With transition-state theory on r²SCAN+rVV10, we obtain for tetrakis(ethylmethylamido)hafnium adsorbed on amorphous Si₃N₄ with 4.3×10¹⁴ cm⁻² NH₂ and 4.3×10¹⁴ cm⁻² NH (10 Pa gas pressure, 2.33 nm² cell) (remark: not checked against measurements; one patch of a glass that a learned potential made; the slab has a lower form) a log10 θeq of the intact molecule at 250 °C, neglecting reactions of -6.3. Calculations on wurtzite AlN with Sc on 16.7% of the cation sites ((0001) film at -1% biaxial strain, one quasi-random Al40Sc8N48 cell) with r²SCAN+rVV10 (remark: not checked against measurements) yield an ε⊥^S (static, E ⊥ c) of 8.49 and a static dielectric constant along c at fixed strain of 10.51. Calculations on CHNC(a) → CH(a) + CN(a) on the nickel (111) surface with r²SCAN+rVV10//rev-vdW-DF2 (remark: not checked against measurements) yield a reaction energy E_rxn, non-interacting separate adsorbates of -0.89 eV. Calculations on Bi adatom on free-standing O-doped 1H-WSe₂ monolayer (one upper-face Se replaced by O) (TS for passing through the sheet) with r²SCAN+rVV10 yield a z coordinate relative to the sheet's mid-plane of -1.08 Å, a QB(Bi) of 0.63 e, a Hirshfeld magnetic moment of Bi of 0.18 μB, a M_tot of 1 μB, a closest Bi–Se distance of 2.59 Å and a closest Bi–W distance of 2.65 Å. Calculations on an ordered monolayer of the phosphonic acid C12H24F3O3P (R-PO(OH)2 → RPO3H* + H*, R = 12,12,12-trifluorododecyl, H* on a surface anion) on bare (0001)-oriented α-Al₂O₃ substrate (molecules packed at 2.56 per nm², 1 to a cell) with rev-vdW-DF2 (remark: this kind of calculation missed its lab check; such changes were mostly too negative; protons moved, so the layer isn't quite the equation's product; includes a rearrangement of the surface) yield a work function shift ΔΦ on coating (vacuum-level step, excluding band bending) of 0.34 eV. With r²SCAN, we obtain for interstitial H (Hᵢ) in cubic diamond (carbon) (overall spin moment 1 μB when the defect charge is 0, 0 μB when it is -1) (remark: such values missed their lab check) a reorganization energy in charge state 0, from the optimized geometry of charge state -1 of 0.10 eV, a mean number of phonons emitted (Huang–Rhys factor) on relaxing in charge state 0 from the charge -1 geometry of 0.85, an effective harmonic phonon energy of the q = 0 potential energy curve in the 0/-1 configuration coordinate diagram of 118 meV, a reorganization energy in charge state -1, from the optimized geometry of charge state 0 of 0.11 eV, a mean number of phonons emitted (Huang–Rhys factor) on relaxing in charge state -1 from the charge 0 geometry of 0.89 and an effective harmonic phonon energy of the q = -1 potential energy curve in the 0/-1 configuration coordinate diagram of 120 meV. With LAK on r²SCAN geometries, we obtain for an O atom (bonded to 2 In and 1 Ga; 2.99 Å from the defect) at an O vacancy (charge 0; the missing O was bonded to 2 In and 1 Zn; nearest metals Zn at 1.6 Å, In at 1.9 Å, In at 2.5 Å, Ga at 3.0 Å and Ga at 3.5 Å) in InGaZnO₄ in a low-density amorphous state at 4.75 g/cm³ (remark: such values missed their lab check; a learned potential made the glass) a ¹⁷O C_Q of 4.01 MHz. Calculations on a lattice vacancy complexed with interstitial O (V_Si–Oᵢ) in silicon (ground-state structure at each charge state q) with HSE yield an E(+/0) - E_VBM of 0.03 eV, a linear pressure coefficient of ε(+1/0) − E_VBM of -70 meV/GPa and a pressure dependence of the (+1/0) level depth below EC, d(EC − ET)/dP of 52 meV/GPa.